Simulation summary

| compound | space group | system | method | remark | result |
|---|---|---|---|---|---|
| KNa2FeO3 | Pnma | (001) surface, ending in 2 Na over O, from the bulk band edges | HSE06 hybrid DFT | - | electron affinity -1.54 eV |
| chalcopyrite AgInTe₂ | - | Te-on-In antisite defect, at the chemical potential limit most favorable to the defect | r2SCAN+rVV10 with HSE06 band edges | - | formation energy with Fermi level in mid gap 1.42 eV |
| Ni₀.₇₅Zn₀.₂₅WO₄ | No. 13 | chemically disordered alloy | HSE06 hybrid DFT | - | calculated band gap 4.10 eV |
| Fe7Co2 | P-3m1 | neutral Co vacancy, Co-rich | r2SCAN meta-GGA | ends as Fe on Co's site beside a vacancy of Fe | unrelaxed formation energy 3.12 eV; change of net moment -0.5 μB |
| Cd₀.₈₇₅Zn₀.₁₂₅GeP₂ | No. 122 | chemically disordered alloy | HSE06 hybrid DFT | - | calculated band gap 1.72 eV |
| alpha-quartz SiO₂ | - | Cd on the Si site | DD-RSH-CAM | - | transition level above valence band (-1/-2) 5.65 eV; transition level below conduction band (-1/-2) 5.29 eV |
| WSe₂ | No. 194 | K hopping between interstitial positions, bulk 2H, 1+ charge state | r2SCAN meta-GGA | r2SCAN's barrier changed by -0.31 eV from the smaller supercell to the larger, so it may not be converged in the cell's size | migration barrier (within the (0 0 1) plane) 1.47 eV |
| α-PbO2-type GeO2 | Pbcn | Ga on Ge's site | r2SCAN with HSE06 band edges | further charges may be stable | zero phonon line (electron capture at charge 0) 2.77 eV; relaxation energy (electron capture at charge 0) 1.13 eV; mean phonon energy (electron capture at charge 0) 62 meV; lower bound on the Huang Rhys factor (electron capture at charge 0) 18.2; classical barrier to nonradiative capture (electron capture at charge 0) 0.60 eV; emission peak if radiative (electron capture at charge 0) 1.64 eV |